DFT results

Compound  Case  Method  Remark  Result
aqueous cleavage of the Si-H bond of SiH2(NH2)-H (a cluster model of hydrogen-rich nitride or polysilazane) by HF  microsolvated by 3 extra waters, 1 mol/L etchant, associative route  r²SCAN-D4/SMD//B3LYP-D4  this method missed its lab check  ΔGRC relative to isolated reactants (T = 25 °C) 6.4 kJ mol⁻¹; Gibbs free energy of the first transition state (Si-F bond formation) relative to the separated reactants at 25 °C 21.5 kJ mol⁻¹; free-energy difference at 25 °C (first intermediate, an adduct, minus separated reactants) -45.6 kJ mol⁻¹; Gibbs free energy of TS2 (Si–O bond formation) relative to the separated reactants at 25 °C 1.3 kJ mol⁻¹; Gibbs free energy of the second intermediate (adduct) relative to the separated reactants at 25 °C -4.2 kJ mol⁻¹; Gibbs energy of the third transition state relative to the separated reactants (Si-H breaks and 3 H transfers, 25 °C) 33.1 kJ/mol
Si-Cl bond scission by HF in the halogen-etched Si model cluster Si(SiH₃)₃-Cl in water  microsolvated by 6 extra waters, 1 mol/L etchant, associative route  PBE0-D3(BJ)/SMD//B3LYP-D4  this method missed its lab check  ΔGRC relative to isolated reactants (T = 25 °C) 38.5 kJ mol⁻¹; free energy ΔG of the reaction intermediate referenced to infinitely separated reactants (adduct, 25 °C) 11.2 kJ mol⁻¹; G_rel of the product complex (25 °C, reference: infinitely separated reactants) -6.8 kJ mol⁻¹
Si-Si bond-breaking attack of NH₂O⁻(aq) on the SiF₃-SiH₃ cluster model of silicon  microsolvated by 3 extra waters, 1 mol/L etchant, associative route  LC-ωPBE-D3(BJ)/SMD//B3LYP-D4  this method missed its lab check  ΔGRC relative to isolated reactants (T = 25 °C) 40.7 kJ mol⁻¹; free-energy difference at 25 °C (first intermediate, an adduct, minus separated reactants) -43.8 kJ mol⁻¹; Gibbs free energy ΔG at 25 °C of the second transition state, in which the Si–O bond forms and hydrogen is transferred, referenced to infinitely separated reactants -18.8 kJ mol⁻¹; Gibbs free energy of the second intermediate (adduct) relative to the separated reactants at 25 °C -64.9 kJ mol⁻¹; relative Gibbs energy of TS3 (Si-N scission, 25 °C, separated reactants = 0) -44.8 kJ mol⁻¹; Int3 adduct free energy vs. free reactants (25 °C) -80.1 kJ mol⁻¹
aqueous cleavage of the Ga-O bond of Ga(OH)2(H2O)-OIn(OH)2(H2O) (a cluster model of an oxide of In, Ga, Zn or Sn, such as IGZO or ITO) by H2O2 (keeping its O-O bond)  3 extra explicit H2O, [etchant] = 1 M, incoming ligand coordinates to the metal first  r²SCAN-D4/SMD//B3LYP-D4  this method missed its lab check; includes the metal's uptake of water; the metal may hold too few waters; forms with a further bridge, which can be much lower, were left out  ΔGRC relative to isolated reactants (T = 25 °C) -60.4 kJ mol⁻¹; activation free energy ΔG‡ from the isolated reactants to TS1 at 25 °C (H transfer with formation of the Ga-O bond) -50.6 kJ mol⁻¹; free energy at 25 °C of the intermediate with the bond unbroken and a new non-aqua ligand on the metal centre, relative to the isolated reactants -55.3 kJ mol⁻¹; Gibbs energy of the Ga–O cleavage transition state (TS2) at 25 °C measured from the reactants at infinite separation -21.6 kJ mol⁻¹; G_rel of the product complex (25 °C, reference: infinitely separated reactants) -40.2 kJ mol⁻¹
Si-O bond breaking by H₃PO₄(aq) in SiO₂ modeled as a Si(OH)F₂-OSiH₃ cluster  no added explicit water, 1 mol L⁻¹ etchant, associative reaction path  PBE0-D3(BJ)/SMD//B3LYP-D4  this method missed its lab check  ΔGRC relative to isolated reactants (T = 25 °C) 11.7 kJ mol⁻¹; Gibbs free energy of the first transition state (Si-O bond formation) relative to the separated reactants at 25 °C 30.3 kJ mol⁻¹; free-energy difference at 25 °C (first intermediate, an adduct, minus separated reactants) 24.3 kJ mol⁻¹; G_rel of the 2nd TS (H transfer, 25 °C, reference: reactants at infinite separation) 50.6 kJ mol⁻¹; Gibbs free energy of the second intermediate (adduct) relative to the separated reactants at 25 °C 49.8 kJ mol⁻¹; relative Gibbs energy of TS3 (Si-O scission, 25 °C, separated reactants = 0) 53.9 kJ mol⁻¹
aqueous H₂O₂ oxidation of Si–H in Si(OSiH₃)(SiH₃)₂-H with HF present, a native-oxide-on-silicon cluster model  multi-step oxidation pathway, 3 extra explicit waters, 1 mol L⁻¹ pre-associated etchant  ωB97M-V/SMD//B3LYP-D4  this method missed its lab check  ΔGRC relative to isolated reactants (T = 25 °C) 27.8 kJ mol⁻¹; Gibbs free energy of the first transition state (Si-O bond formation and 3 H transfers) relative to the separated reactants at 25 °C 78.7 kJ mol⁻¹; free energy ΔG of the reaction intermediate referenced to infinitely separated reactants (adduct, 25 °C) 76.9 kJ mol⁻¹; TS2 free energy relative to the sum of the isolated reactants (H-O forms as Si-H and O-O break with H transfer, T = 25 °C) 115.1 kJ mol⁻¹; G_rel of the product complex (25 °C, reference: infinitely separated reactants) -417.9 kJ mol⁻¹
Si nitride Si-N bond cleavage by HF₂⁻ (Si(NH₂)₂(OH)-NHSiH₃ cluster, aqueous phase)  no added explicit water, 1 mol L⁻¹ etchant, associative reaction path  PBE0-D3(BJ)/SMD//B3LYP-D4  this method missed its lab check; with so few waters the separated reactants lie too high, so the etchant seems too reactive  ΔGRC relative to isolated reactants (T = 25 °C) 5.7 kJ mol⁻¹; Gibbs free energy of the first transition state (Si-F bond formation) relative to the separated reactants at 25 °C 62.3 kJ mol⁻¹; free-energy difference at 25 °C (first intermediate, an adduct, minus separated reactants) -9.5 kJ mol⁻¹; G_rel of the 2nd TS (H transfer, 25 °C, reference: reactants at infinite separation) 65.2 kJ mol⁻¹; Gibbs free energy of the second intermediate (adduct) relative to the separated reactants at 25 °C 21.9 kJ mol⁻¹; G_rel of the product complex (25 °C, reference: infinitely separated reactants) -26.1 kJ mol⁻¹
Si-H bond cleavage in Si(SiH₃)₃-H (Si cluster model) by aqueous F⁻  microsolvated by 6 extra waters, 1 mol/L etchant, associative route  LC-ωPBE-D3(BJ)/SMD//B3LYP-D4  this method missed its lab check  ΔGRC relative to isolated reactants (T = 25 °C) 26.5 kJ mol⁻¹; Gibbs free energy of the first transition state (Si-F bond formation) relative to the separated reactants at 25 °C 63.3 kJ mol⁻¹; free energy ΔG of the reaction intermediate referenced to infinitely separated reactants (adduct, 25 °C) 62.2 kJ mol⁻¹; free energy of the Si–H cleavage/H-transfer transition state TS2 at 25 °C relative to the reactants at infinite separation 119.9 kJ mol⁻¹; G_rel of the product complex (25 °C, reference: infinitely separated reactants) 4.8 kJ mol⁻¹
the aqueous cleavage of the Si-N bond of Si(NH2)3-NH2 (a cluster model of silicon nitride) by water  no further explicit waters, etchant at 1 mol/L, associative path  LC-ωPBE-D3(BJ)/SMD//B3LYP-D4  this method missed its lab check  ΔGRC relative to isolated reactants (T = 25 °C) 4.2 kJ mol⁻¹; activation free energy ΔG‡ from the isolated reactants to TS1 at 25 °C (H transfer with formation of the Si-O bond) 99.3 kJ mol⁻¹; free energy ΔG of the reaction intermediate referenced to infinitely separated reactants (adduct, 25 °C) 1.6 kJ mol⁻¹; Gibbs energy of the Si–N cleavage transition state (TS2) at 25 °C measured from the reactants at infinite separation 6.4 kJ mol⁻¹; G_rel of the product complex (25 °C, reference: infinitely separated reactants) -37.6 kJ mol⁻¹
the aqueous cleavage of the Si-O bond of Si(CH3)(OH)2-OSiH3 (a cluster model of a low-k organosilicate) by acid hydrolysis with H3O⁺  4 further explicit waters, etchant at 1 mol/L, associative path  LC-ωPBE-D3(BJ)/SMD//B3LYP-D4  this method missed its lab check; probably too high, as the hydronium must stay beside the bond  ΔGRC relative to isolated reactants (T = 25 °C) 23.6 kJ mol⁻¹; free energy ΔG of the reaction intermediate referenced to infinitely separated reactants (adduct, 25 °C) 81.6 kJ mol⁻¹; ΔG(TS2, Si–O cleavage + H transfer) vs. separated reactants at 25 °C 83.3 kJ mol⁻¹; G_rel of the product complex (25 °C, reference: infinitely separated reactants) 44.8 kJ mol⁻¹
aqueous Si-B bond cleavage of SiH₂(OH)-BH₃⁻ (boron-doped silicon cluster model) by NH₂O⁻  3 more waters included explicitly, 1 mol dm⁻³ etchant, proceeds directly with no adduct  PBE0-D3(BJ)/SMD//B3LYP-D4  this method missed its lab check; continuum solvation is poor at so high a charge  ΔGRC relative to isolated reactants (T = 25 °C) 11.3 kJ mol⁻¹; Gibbs energy at 25 °C of the hydrogen-transfer transition state TS1 with respect to the infinitely separated reactants 116.9 kJ mol⁻¹; relative Gibbs energy of the intermediate (bond unbroken, 25 °C, separated reactants = 0) 73.4 kJ mol⁻¹; relative free energy of the second TS (reference: separated reactants), Si–O bond forming as the Si–B bond breaks, 25 °C 79.8 kJ mol⁻¹; G_rel of the product complex (25 °C, reference: infinitely separated reactants) -77.0 kJ mol⁻¹
aq. HO₂⁻ oxidation of SiH₂(SiH₃)-SiH₃ (Si-Si bond, Si cluster model)  1 M etchant, +4 explicit H2O, multi-step oxidation  ωB97M-V/SMD//B3LYP-D4  this method missed its lab check  ΔGRC relative to isolated reactants (T = 25 °C) 17.3 kJ mol⁻¹; Gibbs free energy of the first transition state (Si-O bond formation) relative to the separated reactants at 25 °C 32.1 kJ mol⁻¹; relative Gibbs energy of the intermediate (bond unbroken, 25 °C, separated reactants = 0) 17.2 kJ mol⁻¹; TS2 free energy relative to the sum of the isolated reactants (Si-O forms as Si-Si and O-O break with H transfer, T = 25 °C) 51.8 kJ mol⁻¹; G_rel of the product complex (25 °C, reference: infinitely separated reactants) -492.8 kJ mol⁻¹
Ti-O bond breaking by HF(aq) in TiO₂ modeled as a Ti(OH)₂F-OTi(OH)₃ cluster  3 extra explicit H2O, [etchant] = 1 M, incoming ligand coordinates to the metal first  ωB97M-V/C-PCM//B3LYP-D4  this method missed its lab check; includes the metal's uptake of water; the metal may hold too few waters; forms with a further bridge, which can be much lower, were left out  ΔGRC relative to isolated reactants (T = 25 °C) -14.3 kJ mol⁻¹; Gibbs free energy of the first transition state (Ti-F bond formation) relative to the separated reactants at 25 °C -8.6 kJ mol⁻¹; free energy at 25 °C of the intermediate with the bond unbroken and a new non-aqua ligand on the metal centre, relative to the isolated reactants -65.4 kJ mol⁻¹; Gibbs energy of the Ti–O cleavage transition state (TS2) at 25 °C measured from the reactants at infinite separation -2.4 kJ mol⁻¹; G_rel of the product complex (25 °C, reference: infinitely separated reactants) -35.9 kJ mol⁻¹
Zr–O bond cleavage in the zirconium silicate cluster model Zr(OH)₃–OSi(OH)₃ by aqueous H₂O₂ with the reagent's O–O bond left intact  3 extra explicit H2O, [etchant] = 1 M, incoming ligand coordinates to the metal first  ωB97M-V/SMD//B3LYP-D4  this method missed its lab check; includes the metal's uptake of water; the metal may hold too few waters; forms with a further bridge, which can be much lower, were left out  ΔGRC relative to isolated reactants (T = 25 °C) -35.3 kJ mol⁻¹; relative free energy of TS3 (2 H transfers, 25 °C, isolated reactants = 0) -26.1 kJ mol⁻¹
Si-H bond oxidation of an edge SiH-H on an H-terminated ten-silicon cage cluster representing Si(100), by aqueous H₂O₂ with HCl  3 additional explicit water molecules, 1 M preassociated etchant, single-step oxidation  LC-ωPBE-D3(BJ)/SMD//B3LYP-D4  this method missed its lab check  ΔGRC relative to isolated reactants (T = 25 °C) 24.1 kJ mol⁻¹; ΔG‡ (separated-reactant reference), Si-O and H-O formation with Si-H and O-O rupture and H transfer, 25 °C 160.8 kJ mol⁻¹; G_rel of the product complex (25 °C, reference: infinitely separated reactants) -401.1 kJ mol⁻¹
aqueous cleavage of the Si-H bond of SiH-H on an edge of a ten-atom cage cut from silicon and capped with H, as on a (100) face (a cluster model of silicon) by acid hydrolysis with H3O⁺  3 more waters included explicitly, 1 mol dm⁻³ etchant, proceeds directly with no adduct  r²SCAN-D4/SMD//B3LYP-D4  this method missed its lab check; probably too high, as the hydronium must stay beside the bond  ΔGRC relative to isolated reactants (T = 25 °C) 35.7 kJ mol⁻¹; free energy change at 25 °C from the separate reactants to the transition state for Si-O bond making, Si-H bond breaking and 2 H transfers 126.1 kJ mol⁻¹; G_rel of the product complex (25 °C, reference: infinitely separated reactants) -8.5 kJ mol⁻¹
Si-O bond cleavage in Si(OH)₃-OH by HF₂⁻ in aqueous solution  microsolvated by 2 extra waters, 1 mol/L etchant, associative route  ωB97M-V/SMD//B3LYP-D4  this method missed its lab check  ΔGRC relative to isolated reactants (T = 25 °C) 3.2 kJ mol⁻¹; Gibbs free energy of the first transition state (Si-F bond formation) relative to the separated reactants at 25 °C 41.7 kJ mol⁻¹; free energy ΔG of the reaction intermediate referenced to infinitely separated reactants (adduct, 25 °C) 24.4 kJ mol⁻¹; ΔG(TS2, Si–O cleavage + H transfer) vs. separated reactants at 25 °C 40.8 kJ mol⁻¹; G_rel of the product complex (25 °C, reference: infinitely separated reactants) -5.2 kJ mol⁻¹
aqueous-phase Si–N bond breaking by H₃PO₄ in silicon nitride modeled by the Si(OH)₃-NHSiH₃ cluster  microsolvated by 2 extra waters, 1 mol/L etchant, associative route  r²SCAN-D4/SMD//B3LYP-D4  this method missed its lab check  ΔGRC relative to isolated reactants (T = 25 °C) 10.8 kJ mol⁻¹; Gibbs free energy of the first transition state (Si-O bond formation) relative to the separated reactants at 25 °C 30.4 kJ mol⁻¹; free energy ΔG of the reaction intermediate referenced to infinitely separated reactants (adduct, 25 °C) -1.8 kJ mol⁻¹; Gibbs energy of the Si–N cleavage transition state (TS2) at 25 °C measured from the reactants at infinite separation 12.5 kJ mol⁻¹; G_rel of the product complex (25 °C, reference: infinitely separated reactants) -45.2 kJ mol⁻¹
H2C2O4-mediated scission of the W–O bond of the WO₃ cluster model WO₂(OH)-OWO₂OH in water  3 extra explicit H2O, [etchant] = 1 M, incoming ligand coordinates to the metal first  ωB97M-V/C-PCM//B3LYP-D4  this method missed its lab check; includes the metal's uptake of water; the metal may hold too few waters; forms with a further bridge, which can be much lower, were left out  ΔGRC relative to isolated reactants (T = 25 °C) -48.3 kJ mol⁻¹; Gibbs free energy of the first transition state (W-O bond formation) relative to the separated reactants at 25 °C -41.3 kJ mol⁻¹; relative Gibbs energy of intermediate 1 (bond intact, new group other than H2O on the metal center, 25 °C, separated reactants = 0) -68.4 kJ mol⁻¹; relative free energy of the bond-intact second intermediate bearing a new non-aqua ligand on the metal (25 °C, sum of isolated reactants set to zero) -93.7 kJ mol⁻¹; relative Gibbs energy of TS3 (W-O scission, 25 °C, separated reactants = 0) -47.6 kJ mol⁻¹; G_rel of the product complex (25 °C, reference: infinitely separated reactants) -71.7 kJ mol⁻¹
aqueous cleavage of the Si-H bond of Si-H on the dimer of a nine-atom cage cut from Si(100) and capped with H (a cluster model of silicon) by HF with H3O⁺  adduct-free direct pathway, 1 M etchant as a preformed complex, 3 added explicit waters  ωB97M-V/C-PCM//B3LYP-D4  this method missed its lab check  ΔGRC relative to isolated reactants (T = 25 °C) 35.5 kJ mol⁻¹; transition-state Gibbs energy with respect to the separated reactants at 25 °C (Si-F bond forming, Si-H bond breaking, hydrogen transfer) 155.5 kJ mol⁻¹
aqueous cleavage of the Si-O bond of SiH2(SiH3)-OH (a cluster model of silicon) by water (helped by H3PO4)  microsolvated by 3 extra waters, 1 mol/L etchant, associative route  ωB97M-V/C-PCM//B3LYP-D4  this method missed its lab check  ΔGRC relative to isolated reactants (T = 25 °C) 28.6 kJ mol⁻¹; free energy ΔG of the reaction intermediate referenced to infinitely separated reactants (adduct, 25 °C) 67.5 kJ mol⁻¹; ΔG(TS2, Si–O cleavage + H transfer) vs. separated reactants at 25 °C 70.7 kJ mol⁻¹; G_rel of the product complex (25 °C, reference: infinitely separated reactants) 21.9 kJ mol⁻¹
the aqueous cleavage of the Ge-Se bond of GeH2(OH)-SeGeH3 (a cluster model of GeSe) by HCl  3 further explicit waters, etchant at 1 mol/L, its parts already together, associative path  PBE0-D3(BJ)/SMD//B3LYP-D4  this method missed its lab check  ΔGRC relative to isolated reactants (T = 25 °C) 7.8 kJ mol⁻¹; free energy ΔG of the reaction intermediate referenced to infinitely separated reactants (adduct, 25 °C) 38.1 kJ mol⁻¹; Gibbs energy of the Ge–Se cleavage transition state (TS2) at 25 °C measured from the reactants at infinite separation 55.8 kJ mol⁻¹; G_rel of the product complex (25 °C, reference: infinitely separated reactants) 33.9 kJ mol⁻¹
aqueous-phase HCl attack cleaving the Mo–N linkage of the MoO₂(OH)-NHMoO₂OH cluster representing an oxidized molybdenum nitride surface  pathway with the new ligand coordinating to the metal first, 3 additional explicit waters, preformed etchant complex at 1 mol/L  PBE0-D3(BJ)/SMD//B3LYP-D4  this method missed its lab check; includes the metal's uptake of water; the metal may hold too few waters; forms with a further bridge, which can be much lower, were left out  ΔGRC relative to isolated reactants (T = 25 °C) -9.8 kJ mol⁻¹; Gibbs free energy of the first transition state (Mo-Cl bond formation) relative to the separated reactants at 25 °C 7.5 kJ mol⁻¹; free energy at 25 °C of the intermediate with the bond unbroken and a new non-aqua ligand on the metal centre, relative to the isolated reactants -14.8 kJ mol⁻¹; ΔG(TS2, Mo–N cleavage + H transfer) vs. separated reactants at 25 °C -5.2 kJ mol⁻¹; G_rel of the product complex (25 °C, reference: infinitely separated reactants) -79.7 kJ mol⁻¹
aqueous oxidation of the Si-Si bond of SiH(OSiH3)2-SiH3 (a cluster model of silicon's native oxide) by peracetic acid with HF  multi-step oxidation pathway, 3 extra explicit waters, 1 mol L⁻¹ pre-associated etchant  PBE0-D3(BJ)/SMD//B3LYP-D4  this method missed its lab check  ΔGRC relative to isolated reactants (T = 25 °C) 29.0 kJ mol⁻¹; Gibbs free energy of the first transition state (Si-O bond formation and 3 H transfers) relative to the separated reactants at 25 °C 68.5 kJ mol⁻¹; free energy ΔG of the reaction intermediate referenced to infinitely separated reactants (adduct, 25 °C) 63.2 kJ mol⁻¹; TS2 free energy relative to the sum of the isolated reactants (Si-O forms as Si-Si and O-O break with H transfer, T = 25 °C) 85.1 kJ mol⁻¹; G_rel of the product complex (25 °C, reference: infinitely separated reactants) -509.1 kJ mol⁻¹